Simulation summary

Formula, Space group, Theory, Remark, Result
MnCo5Ga6, Immm, r2SCAN, -, shear modulus 68.9 GPa; Young's modulus 182 GPa; Poisson ratio 0.32; density 8.82 g/cm³; hydrostatic bulk modulus 165 GPa; universal anisotropy index 2.1
Sc3RhB7, Cmcm, r2SCAN, -, mean interband ε2 from 800 to 2500 nm 25
CsSbCl6, C2/c, r²SCAN+rVV10, -, volume 28.9 Å³/atom
Co2 Pd1 Zr3, "P4/mmm, no. 123", r2SCAN, -, mean Bader charge (Zr) 1.37 e; mean Bader charge (Co) -1.33 e; mean Bader charge (Pd) -1.46 e
Cl6 La1 Na2 Tl1, "R3, no. 146", r²SCAN+rVV10, -, electron density of states mass 42 m_e; effective density of conduction states at 300 K 6.9e+21 per cm³; distance to the next conduction band 0.01 eV; hole mass 4.8 m_e; hole density of states mass 5.2 m_e; effective density of valence states at 300 K 3e+20 per cm³
RhTi2Te4, C2/m, r2SCAN, -, "sizes of spin moments (with spin-orbit coupling, Ti) 0.72 μB"
Ba2AuP, R-3m, r²SCAN with spin–orbit coupling, -, valence spin splitting 0.00 meV; valence spin splitting coefficient α 0.00 eV Å; conduction spin splitting 0.00 meV; conduction spin splitting coefficient α 0.00 eV Å
Al2 Ba1 Te4, "I4/m, no. 87", r²SCAN+rVV10, -, distance to the next valence band 0.06 eV
Ba4SrIn5, P4/mmm, r2SCAN, -, "electrons per atom (filled shells, Ba 5p) 6.0; band centre from the Fermi level (filled shells, Ba 5p) -14.18 eV; electrons per atom (filled shells, In 5s) 1.7; band centre from the Fermi level (filled shells, In 5s) -5.05 eV; electrons per atom (filled shells, In 5p) 2.6; band centre from the Fermi level (filled shells, In 5p) -1.14 eV"
O13 Si4 V4, "P-1, no. 2", r²SCAN+U, -, elastic constant (C44) 42.8 GPa; elastic constant (C55) 44.1 GPa; elastic constant (C66) 56.6 GPa; elastic constant (C14) 5.5 GPa; elastic constant (C15) -5.0 GPa; elastic constant (C16) 6.0 GPa
C4H12I5N, "C2/c, no. 15", r²SCAN+rVV10, -, hole mass (along b) 1.7 m_e; hole mass (at 8° from a) 1.9 m_e; hole mass (at 8° from the normal to the ab plane) 12 m_e
Rb3Tl2Br9, P-3m1, r²SCAN+rVV10 shifted to the HSE06 gap, -, theoretical onset above band gap 0.31 eV; onset of direct absorption at 10 per μm 2.68 eV; direct absorption at 589 nm 9.0 per μm; efficiency of an ideal solar cell 0.5 μm thick by direct absorption 22.1 %
C1 Mn2 Sc1 Si2 Y1, "Cm, no. 8", r2SCAN, -, resistivity times mean free path along worst axis 60.3 ×10⁻¹⁶ Ω m²; spin polarisation of current -2 %
Bi6 O15 P2 Zn1, "C2, no. 5", r2SCAN, -, gap slope with pressure 63.6 meV/GPa; theoretical gap slope with log volume -3.69 eV; theoretical least direct gap slope with log volume -3.81 eV; hydrostatic bulk modulus 58.0 GPa
Au4 Ca5 Rh1, "P4/mmm, no. 123", r2SCAN, -, resistivity times mean free path along worst axis 13.3 ×10⁻¹⁶ Ω m²
K3SnTe3, P21/c, r²SCAN+rVV10 shifted to the HSE06 gap, -, refractive index at long wavelengths 2.33; electronic permittivity 5.44; refractive index at 589 nm 3.00; birefringence at long wavelengths 0.093; birefringence at 589 nm 0.857; onset of direct absorption at 1 per μm 2.07 eV
B1 Li1 O3 Rb2, "C2, no. 5", r2SCAN, -, field gradient Vzz (Li) 0.27 ×10²¹ V/m²; field gradient's asymmetry (Li) 0.33; quadrupole coupling size (Li) 0.263 MHz; highest NQR line (Li) 0.134 MHz; field gradient Vzz (B) 2.58 ×10²¹ V/m²; field gradient's asymmetry (B) 0.16
CrP4O12, P-1, r²SCAN+U, -, volume 13.3 Å³/atom
CaMg14FeO16, P4/mmm, r²SCAN+U, -, mean Bader basin volume (Ca) 9.6 Å³; mean Bader basin volume (Mg) 4.6 Å³; mean Bader basin volume (Fe) 9.1 Å³; mean Bader basin volume (O) 14.2 Å³
Sc(TeO3)F, Pnna, r2SCAN, -, mean electron mass 1.30 m_e
C3 Mo2 V2, "C2/m, no. 12", r2SCAN, -, mean Bader charge (V) 1.43 e; mean Bader charge (Mo) 0.97 e; mean Bader charge (C) -1.60 e
C14H12F2MgO6, "P2_1/c, no. 14", r²SCAN+rVV10, -, energy above hull 216 meV/atom; cohesive energy 5.14 eV/atom; density 1.65 g/cm³
Pd6AuIn, C2/m, r2SCAN, -, theoretical band gap with spin-orbit coupling 0.00 eV
Tc1 Zr3, "Immm, no. 71", r2SCAN, -, states at the Fermi level 0.84 per eV per atom
Ir1 Mg2 Rh1 Sn4, "Amm2, no. 38", r2SCAN, -, energy of formation -0.37 eV/atom
C1 Co2 Ni1 Sc1, "P4/mmm, no. 123", r2SCAN, -, net moment 0.62 μB/atom
Ag1 F4 Fr2, "Cmce, no. 64", HSE06, -, sizes of the largest moments within atomic spheres (Ag) 0.60 μB; sizes of the largest moments within atomic spheres (F) 0.10 μB
Ba3RhO6, C2/m, r2SCAN, -, "electrons per atom (filled shells, Ba 5p) 5.8; band centre from the valence band top (filled shells, Ba 5p) -10.97 eV; electrons per atom (filled shells, Rh 4d) 6.4; band centre from the valence band top (filled shells, Rh 4d) -4.71 eV; electrons per atom (filled shells, O 2p) 5.1; band centre from the valence band top (filled shells, O 2p) -1.85 eV"
C14H12N2O6, "P2_1/c, no. 14", r²SCAN+rVV10, -, volume 9.3 Å³/atom
Mg6 Sr1 Zn3, "P2_1/m, no. 11", r2SCAN, "metallic, and in good metals electrons carry most of the heat", bulk over shear modulus 1.78; longitudinal sound speed 4.74 km/s; transverse sound speed 2.69 km/s; mean sound speed 2.99 km/s; Debye temperature 317 K; minimum lattice thermal conductivity 0.71 W/(m K)
Ca2MgAu3Ge4, P-4m2, r2SCAN, -, states at the Fermi level per eV per atom of its element (Ca 3d) 0.19; states at the Fermi level per eV per atom of its element (Au 5d) 0.12; states at the Fermi level per eV per atom of its element (Ge 4s) 0.047; states at the Fermi level per eV per atom of its element (Ge 4p) 0.45
Pb1 Sb2 Te4, "R-3m, no. 166", r²SCAN+rVV10 shifted to the HSE06 gap, -, refractive index at long wavelengths 5.63; electronic permittivity 31.7; refractive index at 589 nm 5.86; birefringence at long wavelengths 0.252; birefringence at 589 nm 2.046; onset of direct absorption at 1 per μm 0.84 eV